MgCdSTe (space group P3m1, No. 156), Li dopant on a Mg site (LiMg), +1% biaxial strain in the (0001) plane (indexed on the ordered cell), 1 in 9 by GGA-PBE -> length of lattice vector a 4.427 Å, unit cell dimension c 7.114 Å, average distance from the dopant site to its 4 nearest neighbors 2.647 Å, change in cell volume per atom 0.264 %
LuIn₃ (space group Pm3̄m, No. 221), (111) surface, 10.4 Å slab by r²SCAN -> computed electronic band gap 0.00 eV [measured: bulk LuIn3 (AuCu3 type, Pm-3m): band gap 0 eV (a metal, no gap)]